radium uranium hafnium oxide (Ra2UHfO6) (Fm-3m) by r2SCAN+U → ΔHf -3.52 eV per atom